First-principles data

compound  space group  system  method  remark  result  experiment
NaBH4  P42/nmc  -  r2SCAN  -  cell parameter a 4.270 angstrom; unit-cell parameter c 5.777 angstrom  a = 4.354, c = 5.907 Å (tetragonal, 78 K, body-centred cell, X-ray diffraction)
trigonal Ti$_{6}$Ta$_{2}$Mo  P$\bar{3}$, #147  -  PET-OMat-S (machine-learned potential)  -  enthalpy of formation 0.01 eV/atom  -
tetragonal LaPtInGa$_{2}$  P4/nmm, #129  (100) slab, thickness t = 8.8 Å  r2SCAN+D3(BJ)  -  mean density of states in a window of roughly ±0.2 eV centred on E$_{F}$ 0.570 states/eV per atom  -
tetragonal LaIrGa$_{3}$  I4mm, #107  (100) slab, thickness t = 8.6 Å  r2SCAN  -  surface energy σ 1.19 J m-2  -
monoclinic CoPdAs$_{6}$  C2/m, #12  (100) slab, thickness t = 8.4 Å  MACE-MPA-0 (machine-learned potential)  -  surface energy σ 0.82 J m-2  -
monoclinic Zr$_{3}$Au$_{2}$Zn$_{4}$  C2/m, #12  (001) slab, thickness t = 7.0 Å  optB88-vdW  -  mean density of states in a window of roughly ±0.2 eV centred on E$_{F}$ 0.670 states/eV per atom  -
hexagonal Fe$_{6}$BGe$_{2}$  P$\bar{6}$2m, #189  silicon-for-germanium substitution (Si$_\text{Ge}$), substituted fraction x = 1/6  r2SCAN  -  substitution energy -0.70 eV  -
WMo3Se6Te2  Imm2  neutral O interstitial, 24-atom cell  LDA  -  computed largest spacing between adjacent energy levels near the Fermi level 0.722 eV; computed electronic gap between occupied and empty levels 0.722 eV  -
W2RuNi  P4/mmm  Ir substituting for Ru, 1 in 8  TASK  -  mean density of states in a window of roughly ±0.4 eV centred on E$_{F}$ 0.527 states/eV per atom  -
orthorhombic NbSn$_{5}$  Pmma, #51  tantalum-for-niobium substitution (Ta$_\text{Nb}$), substituted fraction x = 1/4  HSE06  -  mean density of states in a window of roughly ±0.4 eV centred on E$_{F}$ 0.370 states/eV per atom  -
monoclinic InGa$_{2}$Te$_{3}$  Cm, #8  -  r2SCAN+rVV10  -  enthalpy of formation -0.41 eV/atom  -
half-Heusler HfPtPb  F-43m  (110) surface, 9.1 Å film  r2SCAN  -  E$_{vac}$ − E$_{F}$ 4.16 eV  -
Ca1 N2 Sn1  I-42d  C_N, 1 out of 16  PBEsol  -  total magnetization of the cell 1 μ_B; largest on-site spin moment 0.487 μ_B  -
monoclinic SO$_{3}$  P2$_{1}$/c, #14  -  HSE06  -  computed largest spacing between adjacent energy levels near the Fermi level 7.493 eV; computed electronic gap between occupied and empty levels 7.493 eV  -
MgCdTe2  Pmn21  (110) surface, 11.9 Å film  HISS  -  computed direct gap E$_{g}$,dir 2.927 eV  -
Cu$_{3}$Sn  -  thin (111)-oriented layer, thickness ~9 Å, Al replacing the outermost Sn atoms  r2SCAN  doubtful  mean density of states in a window of roughly ±0.2 eV centred on E$_{F}$ 0.439 states/eV per atom  -
cubic MgNi$_{2}$Al  Fm$\bar{3}$m, #225  neutral nickel-on-aluminum antisite defect (Ni$_\text{Al}$), 32-atom simulation cell  HSE06  -  mean density of states in a window of roughly ±0.4 eV centred on E$_{F}$ 0.434 states/eV per atom  -
ZrAu2Al2  -  (100) film, about 8 Å thick, with Sn for the outermost Al  r2SCAN  -  E$_{vac}$ − E$_{F}$ 4.68 eV  -
tetragonal V$_{2}$Pt$_{3}$Zn  P4/mmm, #123  -  MACE-MPA-0 (machine-learned potential)  -  wavenumber of the lowest-lying optical phonon at the Brillouin zone centre (negative if imaginary) 61.10 1/cm  -
hexagonal URhSn  P$\bar{6}$2m, #189  neutral tin vacancy defect (v$_\text{Sn}$), 27-atom simulation cell  PBEsol  -  mean radial shift ⟨Δr⟩ of the defect's first neighbours (negative if inward) 0.013 angstrom; largest atomic shift in the host crystal 0.215 angstrom  -
hexagonal Mg$_{14}$GaSn  P$\bar{6}$m2, #187  neutral magnesium vacancy defect (v$_\text{Mg}$) (next to 12 Mg), 32-atom supercell, referenced to the pure elements  PBEsol  -  formation energy 0.90 eV  -
ErCoC  P42/mmc  -  PBEsol  -  computed bandgap 0.00 eV  -
triclinic La$_{2}$W$_{2}$O$_{9}$  -  -  PBEsol+U  -  computed largest spacing between adjacent energy levels near the Fermi level 2.973 eV; computed electronic gap between occupied and empty levels 2.973 eV  -
HfMoSb4  Cm  neutral Sb interstitial, 48-atom cell, from the pure elements  PET-OMat-S (machine-learned potential)  -  formation energy 3.50 eV  -